compound  functional  remark  result
single Al adatom on Al(111) with 25% of the surface-layer atoms replaced by Ir  transition-state theory on r2SCAN+rVV10  not checked against measurements; a lower route may have been missed; a lower site may have been missed; the adatom is metastable, as it's lower once it enters or rearranges the surface; the added element's arrangement is assumed; only a scale, as the barrier is under 3 kT  rate per path of exchange with a surface atom (250 °C) 2.5e+11 s⁻¹; rate per path of exchange with a surface atom (400 °C) 4.1e+11 s⁻¹
isolated Pt adatom on Cu(110) under 3% biaxial compressive strain  transition-state theory on PBEsol with r2SCAN+rVV10's prefactor  not checked against measurements; the adatom is metastable, as it's lower once it enters or rearranges the surface; the prefactor is assumed, and may be tenfold off; only a scale, as the barrier is under 3 kT  rate per path of exchange with a surface atom (400 °C) 9.9e+10 s⁻¹